Formula  Symmetry  System  Functional  ΔV/V [%]
ordered Ge1.5Si0.5C  P3m1  at a pressure of 4 GPa  r2SCAN  -3.985
Fe1 La1 O6 Sb2  R3  at a pressure of 5 GPa  PBEsol  -8.540
Hf2Nb2TiC5  I4mm  at 4 GPa  PBEsol  -1.377
ordered Ga1.5Al0.5NAs  P3m1  at a pressure of 7.5 GPa  PBE  -7.192
Ta2O5  I4/mmm  at 5 GPa  PBEsol  -3.156
lead scandium tantalate  P4/mmm  at a pressure of 4 GPa  r2SCAN  -2.166
ordered SrHf0.5Ti0.5O3  P4/mmm  at a pressure of 9 GPa  PBE  -4.795
SnMgTe2  P-6m2  at 4 GPa  rev-vdW-DF2  -14.23
MgGeSi2N4  I-4  at 16 GPa  PBEsol  -10.20
Hf2 Ni1 Ru1 Si2  R-3m  at a pressure of 6 GPa  LDA  -3.474
ThCr2Si2-type KNi2Se2  I4/mmm  at 1.5 GPa  PBE  -3.598
Zn8S7Se  P3m1  at 10 GPa  PBEsol  -9.809
ordered SrTi0.5Zr0.5O3  P4/mmm  at a pressure of 6 GPa  PBEsol  -3.203
N11 Si6 Y3  P4bm  at a pressure of 6 GPa  r2SCAN  -3.720
cupric oxide  P42/mmc  at a pressure of 2 GPa  PBE  -1.190
Al1 Cd1 In1 Te4  I-4  at a pressure of 3 GPa  PBEsol  -7.840
SrAl2ZrO6  R32  at 4 GPa  PBEsol  -2.033
GaAl2PAs2  P3m1  at 4.5 GPa  PBEsol  -5.130
O6 Pb1 Sr1 Ti2  P4/mmm  at a pressure of 9 GPa  r2SCAN  -4.201
Sr2AlTaO6  P4/mmm  at 6 GPa  r2SCAN  -2.975
Ca1 H2 In1 N1  P-6m2  at a pressure of 2 GPa  rev-vdW-DF2  -11.44
Fe1 Ni1 Pt2  P4/mmm  at a pressure of 1.5 GPa  PBE  -0.694
tellurium dibromide  P42/mnm  at a pressure of 4 GPa  r2SCAN+D3(BJ)  -20.49
Al1 N3 Zr4  P63/mmc  at a pressure of 2.5 GPa  PBEsol  -1.261